Simulation summary

HSE06 predicts that Al on C's site in 4H-SiC (space group P63mc) (on the quasi-cubic site of C, net spin 0 μB at charge +5 and 1 μB at charge +4) (remark: it has rearranged away from the named sites; an unsure charge correction) has a configuration coordinate displacement ΔQ for the +5/+4 transition of 1.09 amu^½ Å and a largest atom displacement on changing charge state, +5/+4 of 0.12 Å.
DD-r²SCAN predicts that the Si<sub>i</sub>–B<sub>Si</sub> center in diamond cubic silicon (net spin 0 μB at charge +1 and 1 μB at charge 0) (remark: one charge is never the lowest (negative U)) has a configuration coordinate displacement ΔQ for the +1/0 transition of 4.78 amu^½ Å and a largest atom displacement on changing charge state, +1/0 of 0.58 Å.